Computed values

[r2SCAN+rVV10//rev-vdW-DF2] *CO2 → *CO + *O on Ir(211) predosed with oxygen to 5.5 atoms nm⁻², 1.09 nm² surface supercell (remark: the same calculation in rev-vdW-DF2 missed its lab check on clean surfaces' barriers): activation energy (Ea) relative to the adsorbed reactant state = 0.73 eV, reverse barrier referenced to the products adsorbed separately = 0.79 eV, transition-state energy relative to the gas-phase reactant = 0.37 eV
[optB88-vdW//rev-vdW-DF2] reaction Ru(PhEt)(chd)* → Ru(chd)* + PhEt* on Ru(10-15) precovered with 5.9 O per nm², 1.69 nm² cell, PhEt: ethylbenzene, chd: 1,3-cyclohexadiene (remark: the same calculation in rev-vdW-DF2 missed its lab check on clean surfaces' barriers; a bond is so stretched that an adsorbate may be little more than its pieces; the layer rearranges into a higher form than its reference, and a lower one may exist; the search may have missed a lower arrangement of the layer; the top lies below the separated reactants or products): activation energy (Ea) relative to the adsorbed reactant state = -0.09 eV
[optB88-vdW//rev-vdW-DF2] elementary step MoO2Br2* → MoO2Br* + Br* on C2H5-covered Mo(110) with 3.6 preadsorbed C2H5 per nm², 1.12 nm² surface supercell (remark: the same calculation in rev-vdW-DF2 missed its lab check on clean surfaces' barriers; the layer rearranges into a higher form than its reference, and a lower one may exist; the saddle has no imaginary mode on a rigid slab): activation energy (Ea) relative to the adsorbed reactant state = 0.40 eV
[r2SCAN+rVV10//rev-vdW-DF2] elementary step RhCl(CO)2* → RhCl(CO)* + CO* on Rh(211) at an H precoverage of 11.2 nm⁻², 1.07 nm² surface supercell (remark: the same calculation in rev-vdW-DF2 missed its lab check on clean surfaces' barriers; the barrier may be too high, as the path starts above the reactants' lowest state; the slab's lower magnetic state isn't used): activation energy (Ea) relative to the adsorbed reactant state = 0.23 eV, change in transition-state energy from the clean surface, with both energies relative to the gas = 0.88 eV
[RPBE//rev-vdW-DF2] the reaction cyclo[CH(SiI3)CHCHCHCH]* → (Cp)* + SiI3* on Co/Si-terminated CoSi2(110): activation energy (Ea) relative to the adsorbed reactant state = 0.94 eV, transition-state energy relative to the gas-phase reactant = 1.01 eV